Simulation summary

Compound; Method; Remark; Result
interface of AlAs with Ga0.0625Al0.9375P on GaAs0.75P0.25(001); HSE06 + SOC; -; "band offset CBM(Al0.9375Ga0.0625P) − CBM(AlAs) -0.320 eV; band offset VBM(AlAs) − VBM(Al0.9375Ga0.0625P) 0.411 eV; computed energy gap of AlAs 1.888 eV; computed energy gap of Ga0.0625Al0.9375P 1.980 eV"
interface of Al0.4375In0.5625P with InAs on InP(001); HSE06 + SOC; -; "band offset CBM(InAs) − CBM(In0.5625Al0.4375P) -0.862 eV; band offset VBM(In0.5625Al0.4375P) − VBM(InAs) -0.658 eV; computed energy gap of Al0.4375In0.5625P 1.839 eV; computed energy gap of InAs 0.319 eV"
interface of ZnTe0.8125Se0.1875 with Zn0.5Hg0.5Se on CdSe(001); HSE06 + SOC; -; "band offset CBM(Hg0.5Zn0.5Se) − CBM(ZnSe0.1875Te0.8125) -1.386 eV; band offset VBM(ZnSe0.1875Te0.8125) − VBM(Hg0.5Zn0.5Se) 0.289 eV; computed energy gap of ZnTe0.8125Se0.1875 1.746 eV; computed energy gap of Zn0.5Hg0.5Se 0.649 eV"
interface of Ge0.96875Si0.03125 with AlP0.4375As0.5625 on GaAs(110); HSE06 + SOC; this method failed a lab check: barrier for electrons; band offset CBM(AlAs0.5625P0.4375) − CBM(Si0.03125Ge0.96875) -0.119 eV
interface of GaSb with In0.8125Ga0.1875As0.75Sb0.25 on GaSb(110); HSE06 + SOC; -; "band offset CBM(In0.8125Ga0.1875As0.75Sb0.25) − CBM(GaSb) -0.821 eV; band offset VBM(GaSb) − VBM(In0.8125Ga0.1875As0.75Sb0.25) 0.380 eV; computed energy gap of GaSb 0.593 eV; computed energy gap of In0.8125Ga0.1875As0.75Sb0.25 0.152 eV"
interface of Ge with GaP0.1875As0.8125 on Ge(110); HSE06 + SOC; this method failed a lab check: barrier for electrons; band offset CBM(GaAs0.8125P0.1875) − CBM(Ge) 0.077 eV
interface of Ga0.75In0.25As with In0.0625Al0.9375As0.5Sb0.5 on InP(001); HSE06 + SOC; -; "band offset CBM(In0.0625Al0.9375As0.5Sb0.5) − CBM(In0.25Ga0.75As) 0.848 eV; band offset VBM(In0.25Ga0.75As) − VBM(In0.0625Al0.9375As0.5Sb0.5) 0.099 eV; computed energy gap of Ga0.75In0.25As 0.609 eV; computed energy gap of In0.0625Al0.9375As0.5Sb0.5 1.555 eV"
interface of Cd0.5Mg0.5S0.4375Se0.5625 with Cd0.375Hg0.625S on Zn0.0625Mg0.9375Se(001); HSE06 + SOC; -; "band offset CBM(Hg0.625Cd0.375S) − CBM(Cd0.5Mg0.5S0.4375Se0.5625) -1.243 eV; band offset VBM(Cd0.5Mg0.5S0.4375Se0.5625) − VBM(Hg0.625Cd0.375S) -0.450 eV; computed energy gap of Cd0.5Mg0.5S0.4375Se0.5625 2.608 eV; computed energy gap of Cd0.375Hg0.625S 0.914 eV"
In0.375Al0.625As/GaAs0.3125Sb0.6875 on InP(001); HSE06 + SOC; -; "band offset CBM(GaAs0.3125Sb0.6875) − CBM(In0.375Al0.625As) -0.072 eV; band offset VBM(In0.375Al0.625As) − VBM(GaAs0.3125Sb0.6875) -0.887 eV; computed energy gap of In0.375Al0.625As 1.611 eV; computed energy gap of GaAs0.3125Sb0.6875 0.652 eV"
interface of MgTe0.1875S0.8125 with Zn0.75Cd0.25S0.375Te0.625 on InP(001); HSE06 + SOC; -; "band offset CBM(Zn0.75Cd0.25S0.375Te0.625) − CBM(MgS0.8125Te0.1875) -0.498 eV; band offset VBM(MgS0.8125Te0.1875) − VBM(Zn0.75Cd0.25S0.375Te0.625) -1.122 eV; computed energy gap of MgTe0.1875S0.8125 3.276 eV; computed energy gap of Zn0.75Cd0.25S0.375Te0.625 1.657 eV"
interface of β-Ga1.5Al0.5O3 with β-AlGaO3 on β-Ga2O3(001); a dielectric-dependent hybrid + SOC; -; "band offset CBM(β-AlGaO3) − CBM(β-Ga1.5Al0.5O3) 0.494 eV; computed energy gap of β-Ga1.5Al0.5O3 5.391 eV; computed energy gap of β-AlGaO3 6.044 eV"
interface of CaZrO3 with CaHfO3 on CaZrO3(001); a dielectric-dependent hybrid + SOC; this method failed a lab check: barrier for electrons; band offset CBM(CaHfO3) − CBM(CaZrO3) 0.571 eV
interface of In0.375Al0.4375Ga0.1875As0.4375Sb0.5625 with In0.5625Ga0.4375As0.625Sb0.375 on GaSb(001); HSE06 + SOC; -; "band offset CBM(In0.5625Ga0.4375As0.625Sb0.375) − CBM(In0.375Al0.4375Ga0.1875As0.4375Sb0.5625) -0.594 eV; band offset VBM(In0.375Al0.4375Ga0.1875As0.4375Sb0.5625) − VBM(In0.5625Ga0.4375As0.625Sb0.375) -0.117 eV; computed energy gap of In0.375Al0.4375Ga0.1875As0.4375Sb0.5625 0.903 eV; computed energy gap of In0.5625Ga0.4375As0.625Sb0.375 0.192 eV"
InP/In0.9375Ga0.0625As on InP(001); HSE06 + SOC; -; "band offset CBM(In0.9375Ga0.0625As) − CBM(InP) -0.468 eV; band offset VBM(InP) − VBM(In0.9375Ga0.0625As) -0.570 eV; computed energy gap of InP 1.384 eV; computed energy gap of In0.9375Ga0.0625As 0.346 eV"
interface of Sr0.5Ba0.5TiO3 with KSb0.75Nb0.25O3 on PrScO3(001); a dielectric-dependent hybrid + SOC; this method failed a lab check: barrier for electrons; band offset CBM(KNb0.25Sb0.75O3) − CBM(Ba0.5Sr0.5TiO3) -0.919 eV
interface of KNb0.75Ta0.25O3 with LaScO3 on KNb0.75Ta0.25O3(001); a dielectric-dependent hybrid + SOC; this method failed a lab check: barrier for electrons; band offset CBM(LaScO3) − CBM(KTa0.25Nb0.75O3) 3.108 eV